{"compound": "Zn3Hg5Se4Te4", "space_group": "Cm", "system": "P1 order with 58% unlike pairs", "method": "DFT-HSE06", "computed VBM–CBM gap [eV]": 0.2}